crystal, space group, theory, remark, energy of formation [eV/atom]
GaB4P4Sb, I-4, LAK, doubtful: it includes the strain energy of another functional's geometry, -0.22
cubic TaNi2In, Fm-3m, r2SCAN+rVV10, -, -0.21
Ag2HgGeTeSSe2, P1, r2SCAN, -, -0.22
tetragonal Ti4C5, I4/m, PBEsol, -, -0.05